{"formula": "Zn2SnO4 (P4122) with Ti on 12.5% of the Zn sites (3.1×10²¹ cm⁻³)", "case": "periodic array of neutral dopants, site beside 6 O, at the undoped r2SCAN lattice, no spin-orbit coupling", "xc": "DFT-r2SCAN", "remark": "not checked against measurements; the mass is rough, as the band is strongly mixed", "band velocity at the Fermi surface normalized to the undoped band's (corrected for the dopant array's band folding)": 0.84}
{"formula": "As-doped ZnO (P63mc, 2.78% of Zn sites substituted, 1.2×10²¹ cm⁻³)", "case": "neutral-dopant supercell, cell held at the pristine r2SCAN lattice, mirror-only site symmetry, spin-orbit coupling omitted", "xc": "HSE06 on r2SCAN geometries", "remark": "not checked against measurements; another form is close in energy, and other methods may prefer it", "band velocity at the Fermi surface normalized to the undoped band's (corrected for the dopant array's band folding)": 0.94, "unfolded-band spectral weight at k_F [%]": 90, "As character of the band at the Fermi surface [%]": 2.2, "host band weight on the substitution site before doping (at the Fermi surface) [%]": 1.3}
{"formula": "anatase TiO2 (I41/amd) with a 3.12% Sn fraction on the Ti sublattice (9.1×10²⁰ cm⁻³)", "case": "neutral dopants arranged periodically, fixed undoped r2SCAN cell, without spin-orbit interaction", "xc": "LAK on r2SCAN geometries", "remark": "not checked against measurements", "conduction-band velocity normalised to the undoped value, after correction for supercell folding, at the energy to which one electron per dopant would fill the band": 0.98, "spectral weight of the unfolded conduction band at the level corresponding to one electron per dopant [%]": 90, "site-projected CB weight on Sn (at the filling level for 1 electron/dopant) [%]": 0.0, "CB weight on replaced host atom (undoped, at E_F for n = N_dopant) [%]": 3.0}
{"formula": "ZnSe (F-43m) with I on 3.12% of the Se sites (6.9×10²⁰ cm⁻³)", "case": "periodic array of neutral dopants, at the undoped r2SCAN lattice, no spin-orbit coupling", "xc": "HSE06 on r2SCAN geometries", "remark": "not checked against measurements", "band velocity at the Fermi surface normalized to the undoped band's (corrected for the dopant array's band folding)": 1.01, "unfolded-band spectral weight at k_F [%]": 97, "I character of the band at the Fermi surface [%]": 1.2, "host band weight on the substitution site before doping (at the Fermi surface) [%]": 1.8}
{"formula": "beta-Ga2O3 (C2/m) containing 1.6×10²¹ lead atoms per cubic centimeter in place of 4.17% of its gallium atoms", "case": "periodically repeated neutral dopants, site with 6 O neighbors and point symmetry m, r2SCAN lattice constants of the pristine host, no SOC", "xc": "HSE06 on r2SCAN geometries", "remark": "not checked against measurements; another form is close in energy, and other methods may prefer it", "conduction-band velocity normalised to the undoped value, after correction for supercell folding, at the energy to which one electron per dopant would fill the band": 0.94, "spectral weight of the unfolded conduction band at the level corresponding to one electron per dopant [%]": 77, "site-projected CB weight on Pb (at the filling level for 1 electron/dopant) [%]": 4.3, "CB weight on replaced host atom (undoped, at E_F for n = N_dopant) [%]": 2.1}
{"formula": "GaN (P63mc) with Sc on 6.25% of the Ga sites (2.7×10²¹ cm⁻³)", "case": "periodic array of neutral dopants, at the undoped r2SCAN lattice, no spin-orbit coupling", "xc": "LAK on r2SCAN geometries", "remark": "not checked against measurements", "conduction-band velocity normalised to the undoped value, after correction for supercell folding, at the energy to which one electron per dopant would fill the band": 0.96, "spectral weight of the unfolded conduction band at the level corresponding to one electron per dopant [%]": 88, "site-projected CB weight on Sc (at the filling level for 1 electron/dopant) [%]": 5.1, "CB weight on replaced host atom (undoped, at E_F for n = N_dopant) [%]": 2.3}
{"formula": "GaAs (F-43m) with Sn on 3.12% of the As sites (6.9×10²⁰ cm⁻³)", "case": "periodic array of neutral dopants, at the undoped r2SCAN lattice, no spin-orbit coupling", "xc": "LAK on r2SCAN geometries", "remark": "not checked against measurements; the mass is rough, as the band is strongly mixed", "band velocity at the Fermi surface normalized to the undoped band's (corrected for the dopant array's band folding)": 1.01}
{"formula": "germanium-doped 2H-WS2 (P63/mmc) at a doping level of 7.7×10²⁰ atoms/cm³ (2.08% S-site substitution)", "case": "bulk vdW solid, neutral dopant array, undoped-host lattice parameters from r2SCAN+rVV10, site point group 3m, SOC off", "xc": "TASK on r2SCAN+rVV10 geometries", "remark": "not checked against measurements; another form is close in energy, and other methods may prefer it", "band velocity relative to the undoped band's, corrected for the dopant array's band folding, valence band, at the level one hole per dopant would reach": 0.87, "Bloch spectral weight retained by the unfolded valence band at the level corresponding to one hole per dopant [%]": 75, "Ge share of the valence band at the Fermi level for one hole per dopant [%]": 7.7, "valence-band projection onto the replaced host atom prior to doping, at the Fermi level of one hole per dopant [%]": 0.7}
{"formula": "anatase TiO2 (I41/amd) with F on 1.56% of the O sites (9.1×10²⁰ cm⁻³)", "case": "periodic array of neutral dopants, at the undoped r2SCAN lattice, no spin-orbit coupling", "xc": "LAK on r2SCAN geometries", "remark": "not checked against measurements", "band velocity at the Fermi surface normalized to the undoped band's (corrected for the dopant array's band folding)": 0.98, "unfolded-band spectral weight at k_F [%]": 98, "F character of the band at the Fermi surface [%]": 0.0, "host band weight on the substitution site before doping (at the Fermi surface) [%]": 0.0}
{"formula": "α-Ga2O3 (R-3c) with W on 3.12% of the Ga sites (1.3×10²¹ cm⁻³)", "case": "periodic array of neutral dopants, at the undoped r2SCAN lattice, site symmetry 3, no spin-orbit coupling", "xc": "DFT-r2SCAN", "remark": "not checked against measurements", "conduction-band velocity normalised to the undoped value, after correction for supercell folding, at the energy to which one electron per dopant would fill the band": 0.99, "spectral weight of the unfolded conduction band at the level corresponding to one electron per dopant [%]": 97, "site-projected CB weight on W (at the filling level for 1 electron/dopant) [%]": 0.9, "CB weight on replaced host atom (undoped, at E_F for n = N_dopant) [%]": 1.6}
{"formula": "4H-SiC (P63mc) with Mg on 1.56% of the Si sites (7.6×10²⁰ cm⁻³)", "case": "periodic array of neutral dopants, site beside 4 C (quasi-cubic), at the undoped r2SCAN lattice, site symmetry 3m, no spin-orbit coupling", "xc": "TASK on r2SCAN geometries", "remark": "not checked against measurements; another form is close in energy, and other methods may prefer it", "band velocity relative to the undoped band's, corrected for the dopant array's band folding, valence band, at the level one hole per dopant would reach": 0.89, "Bloch spectral weight retained by the unfolded valence band at the level corresponding to one hole per dopant [%]": 71, "Mg share of the valence band at the Fermi level for one hole per dopant [%]": 0.8, "valence-band projection onto the replaced host atom prior to doping, at the Fermi level of one hole per dopant [%]": 0.4}
{"formula": "cubic BN (F-43m) with Si on 1.56% of the B sites (1.3×10²¹ cm⁻³)", "case": "periodic array of neutral dopants, at the undoped r2SCAN lattice, no spin-orbit coupling", "xc": "DFT-r2SCAN", "remark": "not checked against measurements", "band velocity at the Fermi surface normalized to the undoped band's (corrected for the dopant array's band folding)": 0.99, "unfolded-band spectral weight at k_F [%]": 96, "Si character of the band at the Fermi surface [%]": 6.7, "host band weight on the substitution site before doping (at the Fermi surface) [%]": 0.9}
{"formula": "crystalline InGaZnO4 (R3m) containing 7.7×10²⁰ cm⁻³ of substitutional Br on 1.56% of the O positions", "case": "Ga–Zn layer-segregated crystal, periodically repeated neutral dopant, site next to 1 Ga and 3 Zn, fixed undoped r2SCAN cell, no spin–orbit coupling", "xc": "DFT-r2SCAN", "remark": "not checked against measurements", "band velocity at the Fermi surface normalized to the undoped band's (corrected for the dopant array's band folding)": 1.02, "unfolded-band spectral weight at k_F [%]": 97, "Br character of the band at the Fermi surface [%]": 0.9, "host band weight on the substitution site before doping (at the Fermi surface) [%]": 0.7}
{"formula": "Hg-doped InP (F-43m, 6.1×10²⁰ cm⁻³, 3.12% of In sites substituted)", "case": "without spin-orbit coupling, r2SCAN+rVV10 cell size and shape kept as before doping, periodically spaced neutral dopants", "xc": "TASK on r2SCAN geometries", "remark": "not checked against measurements", "band velocity at the Fermi surface normalized to the undoped band's (corrected for the dopant array's band folding)": 0.99, "unfolded-band spectral weight at k_F [%]": 85, "Hg character of the band at the Fermi surface [%]": 5.4, "host band weight on the substitution site before doping (at the Fermi surface) [%]": 0.8}
{"formula": "GaAlAs2 (P-4m2) doped with tellurium to 6.8×10²⁰ cm⁻³ (3.12% of the arsenic sites)", "case": "long-range-ordered alloy, regularly spaced neutral dopants, constrained to the pristine r2SCAN cell, no SO coupling", "xc": "DFT-r2SCAN", "remark": "not checked against measurements", "band velocity at the Fermi surface normalized to the undoped band's (corrected for the dopant array's band folding)": 1.01, "unfolded-band spectral weight at k_F [%]": 98, "Te character of the band at the Fermi surface [%]": 2.6, "host band weight on the substitution site before doping (at the Fermi surface) [%]": 1.1}
{"formula": "In2O3 (Ia-3) doped with lanthanum to 4.8×10²⁰ cm⁻³ (1.56% of the indium sites)", "case": "dopants: neutral and periodic, site neighbors: 6 O, lattice: undoped r2SCAN, site symmetry: 2, SOC: off", "xc": "TASK on r2SCAN geometries", "remark": "not checked against measurements; another form is close in energy, and other methods may prefer it", "conduction-band velocity normalised to the undoped value, after correction for supercell folding, at the energy to which one electron per dopant would fill the band": 0.99, "spectral weight of the unfolded conduction band at the level corresponding to one electron per dopant [%]": 98, "site-projected CB weight on La (at the filling level for 1 electron/dopant) [%]": 0.2, "CB weight on replaced host atom (undoped, at E_F for n = N_dopant) [%]": 0.9}
{"formula": "Si3Ge (P-4m2) doped with bismuth to 1.9×10²⁰ cm⁻³ (0.521% of the silicon sites)", "case": "ordered alloy, neutral dopants (periodic supercell), site neighbored by 2 Si and 2 Ge, pristine r2SCAN lattice, site symmetry mm2, spin-orbit coupling excluded", "xc": "TASK on r2SCAN geometries", "remark": "not checked against measurements; another form is close in energy, and other methods may prefer it", "band velocity at the Fermi surface normalized to the undoped band's (corrected for the dopant array's band folding)": 0.94, "unfolded-band spectral weight at k_F [%]": 90, "Bi character of the band at the Fermi surface [%]": 3.0, "host band weight on the substitution site before doping (at the Fermi surface) [%]": 0.4}